Calculated properties

SrNiAu₂ [R3m, No. 160]; PET-OMat-S (machine-learned potential); formation energy per atom: -0.38 eV atom⁻¹
K₂SF₆ [Fm3̄m, No. 225]; PET-MAD-S 1.6 (machine-learned potential); formation energy per atom: -2.27 eV atom⁻¹
CuInTe₂ [I4̄2d, No. 122]; PBEsol; formation energy per atom: -0.22 eV atom⁻¹ [lab value: formation enthalpy = -107.1 kJ/mol]
RbLiHfF6 [P312]; r²SCAN (remark: doubtful: two programs disagree under PBEsol); formation energy per atom: -3.68 eV atom⁻¹
CuGaAl [I4mm]; PBEsol; formation energy per atom: -0.06 eV atom⁻¹
SrAg₂Se₂ [P3̄m1, No. 164]; LDA; formation energy per atom: -0.89 eV atom⁻¹
Hf₄W [I4/m, No. 87]; r²SCAN; formation energy per atom: 0.08 eV atom⁻¹
ZnTiF₆ [Fm3̄m, No. 225]; HSE06; formation energy per atom: -3.21 eV atom⁻¹
V₄In₂CO [P3̄m1, No. 164]; SOGGA; formation energy per atom: -0.64 eV atom⁻¹
LaPdGeC [P4/nmm, No. 129]; r²SCAN; formation energy per atom: -0.50 eV atom⁻¹
InGa₂AlSb₄ [Cm, No. 8]; PBEsol; formation energy per atom: -0.10 eV atom⁻¹
MgPtIn [I4mm, No. 107]; PBEsol; formation energy per atom: -0.53 eV atom⁻¹
HfZrCS [R3m, No. 160]; PBEsol; formation energy per atom: -1.46 eV atom⁻¹
Fe₅Ga [Cmmm, No. 65]; MACE-MPA-0 (machine-learned potential); formation energy per atom: -0.06 eV atom⁻¹
In₆NP₄As [P3m1, No. 156]; rev-vdW-DF2; formation energy per atom: -0.07 eV atom⁻¹
VRuNiAu [Pmmm, No. 47]; PBEsol; formation energy per atom: -0.06 eV atom⁻¹
CaAgSb [P6₃mc, No. 186]; PET-OMAD-S (machine-learned potential); formation energy per atom: -0.73 eV atom⁻¹
In3BPSb3 [R3m]; r²SCAN; formation energy per atom: 0.07 eV atom⁻¹
TiNi₆Si₄ [P6̄m2, No. 187]; r²SCAN; formation energy per atom: -0.59 eV atom⁻¹
CaRuO₄ [I4₁/a, No. 88]; AM05 (remark: doubtful: it includes the strain energy of another functional's geometry); formation energy per atom: -1.55 eV atom⁻¹
Ga₃B₂As₅ [Imm2, No. 44]; PET-OMat-S+D3(BJ) (machine-learned potential); formation energy per atom: -0.06 eV atom⁻¹
ordered In₀.₆₂₅Al₀.₃₇₅P [Cm, No. 8]; r²SCAN+SOC (remark: doubtful: it includes the strain energy of another functional's geometry); formation energy per atom: -0.50 eV atom⁻¹
AgLaCu [P4/nmm, No. 129]; MS0; formation energy per atom: -0.15 eV atom⁻¹
ordered Sn₀.₂₅Ge₀.₇₅ [I4̄2d, No. 122]; LDA; formation energy per atom: 0.02 eV atom⁻¹